Simulation summary

Q: What does RPBE give for the ruthenium-containing Σ = 7 (321)[-111] symmetrical tilt boundary in face-centred cubic Ir (boundary loaded with 1.21 solute atoms per nm²) (remark: the same calculation in r2SCAN missed its lab check; the solute's site lies off the boundary plane)?
A: The lowest segregation energy E_seg,min with respect to the most stable solute site in bulk Ir (negative if bound) is -0.03 eV.